Task: estimate the r2SCAN result for rhombohedral BaSc₂Pd₉ in No. 166.
Answer: unscreened plasma energy of free electrons 2.94 eV, least unscreened plasma energy over polarisations 2.16 eV, lowest plasmon 8.49 eV, plasmonic quality −ε1/ε2 at 633 nm 0.23, sunlight absorbed by an opaque piece 40 % and daylight through a 10 nm film 23 %

Task: estimate the r2SCAN result for hexagonal SrIr₂In₉ in No. 191.
Answer: unscreened plasma energy of free electrons 2.94 eV, least unscreened plasma energy over polarisations 2.69 eV, lowest plasmon 12.36 eV, plasmonic quality −ε1/ε2 at 633 nm 0.15, sunlight absorbed by an opaque piece 40 % and daylight through a 10 nm film 16 %

Q: What does r2SCAN give for cubic Hf₃Sn in No. 221?
A: The unscreened plasma energy of free electrons is 3.74 eV, the lowest plasmon is 17.05 eV, the plasmonic quality −ε1/ε2 at 633 nm is 0.54, the sunlight absorbed by an opaque piece is 40 %, the daylight through a 10 nm film is 31 % and the mean interband ε2 from 800 to 2500 nm is 44.

Task: estimate the r2SCAN result for Zr4PdCu3 in Cm.
Answer: unscreened plasma energy of free electrons 2.10 eV, least unscreened plasma energy over polarisations 1.86 eV, lowest plasmon 14.93 eV, plasmonic quality −ε1/ε2 at 633 nm 0.36, sunlight absorbed by an opaque piece 40 % and daylight through a 10 nm film 28 %

Task: estimate the r2SCAN result for hexagonal Ca₃RhIn₃Ge₂ in No. 189.
Answer: unscreened plasma energy of free electrons 3.53 eV, least unscreened plasma energy over polarisations 3.44 eV, lowest plasmon 12.77 eV, sunlight absorbed by an opaque piece 48 %, daylight through a 10 nm film 23 % and width of hyperbolic range 0.00 eV

Q: What does r2SCAN give for Cu2IrIn in P4/mmm?
A: The unscreened plasma energy of free electrons is 5.40 eV, the least unscreened plasma energy over polarisations is 3.85 eV, the lowest plasmon is 14.68 eV, the plasmonic quality −ε1/ε2 at 633 nm is 0.24, the sunlight absorbed by an opaque piece is 39 % and the daylight through a 10 nm film is 29 %.

Q: What does r2SCAN give for rhombohedral MgPd₃In₃ in No. 166?
A: The unscreened plasma energy of free electrons is 7.14 eV, the least unscreened plasma energy over polarisations is 7.06 eV, the lowest plasmon is 11.53 eV, the plasmonic quality −ε1/ε2 at 633 nm is 0.97, the sunlight absorbed by an opaque piece is 27 % and the daylight through a 10 nm film is 42 %.

Q: What does r2SCAN give for tetragonal SmScSi in No. 139?
A: The unscreened plasma energy of free electrons is 2.24 eV, the least unscreened plasma energy over polarisations is 1.55 eV, the lowest plasmon is 14.14 eV, the sunlight absorbed by an opaque piece is 52 %, the daylight through a 10 nm film is 29 % and the width of hyperbolic range is 0.00 eV.

Q: What does r2SCAN give for hexagonal Sc₃Mg₃Rh₂ in No. 189?
A: The unscreened plasma energy of free electrons is 3.33 eV, the least unscreened plasma energy over polarisations is 3.16 eV, the lowest plasmon is 11.79 eV, the plasmonic quality −ε1/ε2 at 633 nm is 0.40, the sunlight absorbed by an opaque piece is 37 % and the daylight through a 10 nm film is 30 %.

Task: estimate the r2SCAN result for tetragonal NiGa₅ in No. 140.
Answer: unscreened plasma energy of free electrons 5.09 eV, least unscreened plasma energy over polarisations 3.79 eV, lowest plasmon 14.84 eV, plasmonic quality −ε1/ε2 at 633 nm 0.25, sunlight absorbed by an opaque piece 29 % and daylight through a 10 nm film 8 %

Q: What does r2SCAN give for orthorhombic Au₃Sb in No. 62?
A: The unscreened plasma energy of free electrons is 4.42 eV, the least unscreened plasma energy over polarisations is 3.45 eV, the plasmonic quality −ε1/ε2 at 633 nm is 0.76, the sunlight absorbed by an opaque piece is 27 %, the daylight through a 10 nm film is 19 % and the width of hyperbolic range is 0.00 eV.

Q: What does r2SCAN give for tetragonal WNiRhPt in No. 119?
A: The unscreened plasma energy of free electrons is 4.96 eV, the least unscreened plasma energy over polarisations is 4.82 eV, the sunlight absorbed by an opaque piece is 39 %, the daylight through a 10 nm film is 11 %, the width of hyperbolic range is 0.00 eV and the mean interband ε2 from 800 to 2500 nm is 34.